HSE06 (partly with r2SCAN force constants) + T-matrix run on As1 Ga1, C_As, charge state -1 (remark: not checked against measurements; the defect's scattering is probably a little low; a weak resonance can come from the cell's size) finished: resonant phonon-scattering frequency = 3.8 THz
ωB97X-D3(BJ) run on gaseous Cu(allyl)2, name: bis(allyl)copper finished: shortest Cu-C distance (center to ligand) = 2.044 Å, longest Cu-C distance (center to ligand) = 2.368 Å, allyl-Cu-allyl angle = 165 degrees
transition-state theory on rev-vdW-DF2//r2SCAN+rVV10 run on non-crystalline Al2O3 with 7.2 surface OH groups per square nanometer, reaction O-H* + AlMe2(OiPr) → O-AlMe(OiPr)* + CH4 (AlMe2(OiPr) = isopropoxodimethylaluminium) at a full inhibitor layer of bis(dimethylamino)dimethylsilane (bound by SiMe2(NMe2)2 + H* → SiC4H12N* + C2H7N; 1.8 per nm²), less one molecule per cell,, 1.11 nm² supercell, gas pressure 10 Pa (remark: not checked against measurements; one patch of a glass that a learned potential made; the slab has a lower form; with estimated vibrations) finished: Arrhenius activation energy of the reaction from the adsorbed state (250 °C) = 0.52 eV, log10 of the rate constant of the reaction from the adsorbed state in s⁻¹ (250 °C) = 8.9, log10 of the reverse rate constant in s⁻¹ (250 °C) = -1.0, log10 of the reaction probability per collision (250 °C) = 0.0
HSE06 on r2SCAN geometries run on amorphous ternary oxide containing indium and gallium in a mole ratio of 3 to 1, O atom (bonded to 4 In at 2.14 to 2.19 Å), melt-quench model no. 3, without defects (remark: such values missed their lab check; a learned potential made the glass) finished: quadrupole coupling C_Q of ¹⁷O = -1.42 MHz
transition-state theory on ωB97M-V//PBE0-D3(BJ) run on gas-phase reaction Mo(OiPr)6 + H2O → Mo(OH)(OiPr)5 + iPrOH (remark: not checked against measurements; the barrier from the reactants' complex may be much higher) finished: log10 of the rate per molecule in s⁻¹ under 100 Pa of the co-reactant (200 °C) = -6.9, log10 of the rate per molecule in s⁻¹ under 100 Pa of the co-reactant (300 °C) = -5.6, log10 of the rate per molecule in s⁻¹ under 100 Pa of the co-reactant (400 °C) = -4.6
rev-vdW-DF2 run on BH adsorbed on Ru(10-15), lateral cell area: 1.35 nm² (remark: lies above a mixture of thinner and denser layers in rev-vdW-DF2) finished: work function (8.9 per nm²) = 5.30 eV, mean Bader charge per adsorbate (8.9 per nm²) = -0.08 e
r2SCAN+rVV10//rev-vdW-DF2 run on WCl3 on tetragonal WSi2(112) with Si termination (remark: the same calculation in rev-vdW-DF2 missed its lab check on binding energies) finished: harmonic free energy of adsorption at 10 Pa (200 °C) = -3.90 eV, harmonic free energy of adsorption at 10 Pa (300 °C) = -3.62 eV, harmonic free energy of adsorption at 10 Pa (400 °C) = -3.34 eV
transition-state theory on ωB97M-V//r2SCAN+rVV10 run on amorphous HfO2 with 6.7 OH per nm², reaction C6H11* + H2 → C6H12 + H* at a full inhibitor layer of 3-hexyne (bound by hexyne + H* → C6H11*; 2.5 per nm²), 1.19 nm² cell, gas at 10 Pa (remark: r2SCAN+rVV10 missed its lab check on layers' densities and losses; a higher saddle may lie on the way; one patch of a glass that a learned potential made; with estimated vibrations) finished: log10 of the net rate per site in s⁻¹, ignoring competing reactions (150 °C) = -34.6, log10 of the net rate per site in s⁻¹, ignoring competing reactions (250 °C) = -27.4, log10 of the net rate per site in s⁻¹, ignoring competing reactions (350 °C) = -22.5, log10 of the net rate per site in s⁻¹, ignoring competing reactions (450 °C) = -19.0
transition-state theory on r2SCAN+rVV10 run on clean tungsten (110) surface, butylamine adsorbed, slab cell with a surface area of 1.13 nm² finished: Arrhenius activation energy of molecular desorption (250 °C) = 1.71 eV, log10 of the prefactor of molecular desorption in s⁻¹ (250 °C) = 18.1, log10 of the rate constant of molecular desorption in s⁻¹ (150 °C) = -2.4, log10 of the rate constant of molecular desorption in s⁻¹ (250 °C) = 1.5, log10 of the rate constant of molecular desorption in s⁻¹ (350 °C) = 4.2, log10 of the rate constant of molecular desorption in s⁻¹ (450 °C) = 6.1
BEEF-vdW on rev-vdW-DF2 geometries run on bare Cu(111) substrate, ordered monolayer of the carboxylic acid C12H24O2 (R-COOH → RCOO* + ½ H2, R = undecyl), areal density 5.21 nm⁻², 2-molecule supercell (remark: this kind of calculation missed its lab check; such changes were mostly too negative) finished: change in work function on coating = -0.83 eV
HSE06 run on 4H-SiC [P6_3mc], Zn_i, each chemical potential set to the energy per atom of the pure element (remark: a lower state may be missing; not checked against measurements) finished: formation energy with Fermi level in mid gap = 6.57 eV, most stable charge with Fermi level in mid gap = 2 e, formation energy with Fermi level at valence band top (charge +2) = 3.43 eV, formation energy with Fermi level at valence band top (charge 0) = 8.57 eV
PBEsol run on Al1 Ru1 [Pm-3m], Fe_Ru finished: local magnetic moment of the Fe defect atom along the cell's = 2.26 μB
rev-vdW-DF2//r2SCAN+rVV10 run on bare C54 TiSi2(001) surface, reaction MoO2Br2 → MoO2* + Br* + Br* (in which further bonds part too), slab cell with a surface area of 1.57 nm² (remark: r2SCAN+rVV10 missed its lab check on barriers; a lower path may exist; its electronic state is in doubt; other bonds change too; the slab has a lower form) finished: transition-state energy (relative to the separated reactants) = -5.32 eV
LAK ΔSCF on r2SCAN geometries run on a-HfO2/a-SiO2 between TiN(001) electrodes with 1.7 extra O atoms per nm², O atom (bonded to 2 Si at 1.63 to 1.65 Å with an angle of 125°; 3.9 Å into the amorphous SiO2 from the electrode's outer plane) in a stack (remark: atoms' shifts narrowly missed their lab check; one small model of the interface; the oxide's binding energies are probably too high) finished: core-level O 1s binding energy (from the Fermi level, calibrated to one measured line) = 532.29 eV
PBEsol + Boltzmann transport run on hcp Mg [P63/mmc] finished: phonon-limited resistivity at 373 K (along a) = 5.11 μΩ cm, phonon-limited resistivity at 373 K (along c) = 4.32 μΩ cm, phonon-limited resistivity at 373 K (averaged over directions) = 4.81 μΩ cm
HSE06 run on beta-Ga2O3 [C2/m], F_O–N_O pair, charge +1, spin 1/2, on the O site with 3 Ga at a mean 1.91 Å and the O site with 3 Ga at a mean 1.87 Å, about C1 symmetry, nucleus: Ga with 3 O at 1.83 to 1.86 Å and 1 N at 1.90 Å, 1.9 Å from the atom with the most spin (remark: the isotropic part lacks core polarization) finished: isotropic ⁶⁹Ga hyperfine coupling a = -118 MHz, axial ⁶⁹Ga hyperfine coupling b (A∥ = a + 2b) = 2.74 MHz
ωB97M-V/SMD//B3LYP-D4 with no outer waters run on the aqueous conversion of [Ni(C6H5O7)(OH)(H2O)2]²⁻ (octahedral, triplet, ligand bound by 1 alcohol OH and 2 carboxyl O, protonated at coordinated alcohol O) to [Ni(C6H5O7)(OH)(H2O)3]²⁻ (octahedral, triplet, ligand bound by 1 alcohol OH and 1 carboxyl O, protonated at coordinated alcohol O), balanced by liquid water; ligand, in any protonation state: citrate (remark: not checked against measurements) finished: standard Gibbs energy change at 25 °C = 35.1 kJ/mol
PBE0-D3(BJ)//ωB97X-D3(BJ) run on gas-phase dissociative electron attachment e⁻ + ZnMe(CH2SiMe3) → ZnMe⁻ + CH2SiMe3 (remark: not checked against measurements) finished: thermochemical threshold energy at 0 K = 2.33 eV
r2SCAN+rVV10 run on hydrogen-passivated Si(100)-2×1 surface with one hydrogen atom on each dimer atom, etch step (*Si)2(*SiH)Si(CH3) + HF(g) → (*Si)2SiF(CH3) + *SiH2 (HF breaking the Si-Si dimer bond), 1.18 nm² slab model finished: change in the cell's outward dipole (at the transition state, from the surface before the step) = -0.13 e Å, Hirshfeld charge of the reacting F atom (at the transition state) = -0.14 e, Hirshfeld charge of the reacting H atom (at the transition state) = 0.04 e, change in the cell's outward dipole (with the products adsorbed, from the surface before the step) = -0.06 e Å
r2SCAN+rVV10 run on zinc-blende-type Al0.83Sc0.17N alloyed with Ga at a cation fraction of 16.7%, zero pressure, one Al32Sc8Ga8N48 SQS finished: lattice constant a = 4.469 Å
rev-vdW-DF2 run on bare Ag(111) substrate, ordered monolayer of the phosphonic acid C12H27O3P (R-PO(OH)2 → RPO3H* + ½ H2, R = dodecyl), areal density 3.47 nm⁻², 1-molecule supercell (remark: this kind of calculation missed its lab check; such changes were mostly too negative) finished: change in work function on coating = -0.59 eV
r2SCAN+rVV10 run on CH3CH2OH on clean Co(0001), associative (non-dissociative) adsorption at 1.19 nm⁻² finished: shortest bond from adsorbate O to surface Co = 2.12 Å, largest change in C-O bond length on adsorption = 0.023 Å
r2SCAN on r2SCAN+rVV10 geometries run on amorphous SiOCN with 11 at.% H (Si40O40N18C10H14 model), reaction Si-O + H2 → Si-H + H-O of one molecule with one Si-O bond, bond with the minimum transition-state energy among those sampled (remark: barely checked against measurements; the glass is a bond-switching model; probably about 0.2 eV too low, to judge by coupled cluster on molecules) finished: activation barrier (from the molecule's lowest state beside the bond) = 1.83 eV
rev-vdW-DF2 on r2SCAN+rVV10 geometries run on one Ni atom on free-standing monolayer 1H-WS2 with two neighbouring S vacancies in the upper face (remark: not checked against measurements) finished: barrier to pass through the sheet from where it lands (from above) = 3.78 eV, barrier to pass through the sheet from where it lands (from below) = 2.58 eV
transition-state theory on rev-vdW-DF2//r2SCAN+rVV10 run on methylated amorphous SiO2 (a model of SiOCH), with 2.8 Si-CH3 and 1.4 OH per nm², reaction O-[C3H9Si]* + Ru(dmpd)2 → O-Ru(dmpd)* + [C3H9Si]dmpd (Ru(dmpd)2 = bis(2,4-dimethylpentadienyl)ruthenium) at a full inhibitor layer of (dimethylamino)trimethylsilane (bound by SiMe3(NMe2) + H* → SiC3H9* + C2H7N; 0.7 per nm²), 1.45 nm² cell, gas at 10 Pa (remark: not checked against measurements; from a constrained structure, not a true saddle; one patch of a glass that a learned potential made; the slab may have a lower form; with estimated vibrations) finished: log10 of the rate constant of the reaction from the adsorbed state in s⁻¹ (250 °C) = -14.1
rev-vdW-DF2 run on anatase-type TiO2 with a clean exposed (101) plane, ordered monolayer of the phosphonic acid C11H25O3P (R-PO(OH)2 → RPO3H* + H*, R = undecyl, H* on a surface anion), areal density 5.17 nm⁻², 2-molecule supercell (remark: this kind of calculation missed its lab check; protons moved, so the layer isn't quite the equation's product) finished: monolayer thickness (from the uncoated surface's top atom to the molecules', not counting H) = 15.6 Å
r2SCAN run on InGaZnO4 (amorphous), Zn atom (bonded to 4 O; 3.75 Å from the defect) at an O vacancy holding one H (charge -1; as H on metal; the missing O was bonded to 2 Ga and 1 Zn; nearest metals Zn at 1.6 Å, Ga at 1.8 Å, Ga at 1.9 Å, Zn at 3.2 Å and In at 3.3 Å) (remark: not checked against measurements; a learned potential made the glass; it may ionize in a larger cell; metals trap two of the electrons, and in HSE06 such forms are almost never as stable as charge +1; without the cell's charged background, about 0.2 eV higher per unit of positive charge; with the core hole its sign may differ) finished: initial-state Zn 1s binding-energy shift (relative to its element's mean in the defect-free film) = 0.09 eV, initial-state Zn 1s binding-energy shift (relative to the same atom without the defect) = 0.07 eV
r2SCAN run on polar orthorhombic (Pca21) Hf0.5Zr0.5O2 with Co on 6.25% of the cation sites and compensating vacancies on 3.12% of the O sites, stress-free, one Hf15Zr15Co2O62 SQS, monodomain, 1 = long axis, 3 = polarization direction with fluorite as the nonpolar reference (remark: not checked against measurements) finished: elastic constant C44 = 74 GPa, elastic constant C55 = 74 GPa, elastic constant C66 = 101 GPa
r2SCAN+rVV10 run on clean GaN(10-10) surface, reaction H2O(g) → OH* + H* (dissociative adsorption; OH goes to the Ga atom and H to the N atom) at two bonded surface atoms (bare Ga and bare N), lateral cell area of 1.32 nm² finished: zero-point correction to the reaction energy (from the separated reactants to the product) = 0.11 eV
a mean-field microkinetic model on RPBE//rev-vdW-DF2 (worse than guessing on published processes) run on thermal ALD Mo on Mo(110), pulse sequence MoF5 → HI → H2, doses: 10 Pa for 2 s then 100 Pa for 10 s then 100 Pa for 10 s, with 5 s purges (remark: this model missed its lab check; self-limited growth) finished: net Mo growth per cycle (300 °C) = 1.5 atoms/nm², net Mo growth per cycle (400 °C) = 0.94 atoms/nm²
HSE06 run on β-Si3N4 [P63/m], C on N's site next to Ge on Si's site, charge 0, spin 1/2, on the N site with 3 Si at a mean 1.73 Å, about Cs symmetry, nucleus: N with 3 Si at 1.74 to 1.75 Å, 2.84 Å from the atom with the most spin, mean of 2 alike finished: principal ¹⁴N hyperfine value (smallest in size) = 4.01 MHz, principal ¹⁴N hyperfine value (middle in size) = 4.02 MHz, principal ¹⁴N hyperfine value (largest in size) = 14.6 MHz, core-polarization part of the isotropic ¹⁴N hyperfine coupling = -3.31 MHz
HSE06 ΔSCF run on SiO2 on 4H-SiC(11-20), C atom (bonded to 1 H at 1.10 Å and 3 Si at 1.83 to 1.86 Å; 0.8 Å into the 4H-SiC from the interface) in a stack (remark: atoms' shifts narrowly missed their lab check; one small model of the interface) finished: core-level C 1s binding-energy shift (relative to the mean line inside the 4H-SiC) = -0.01 eV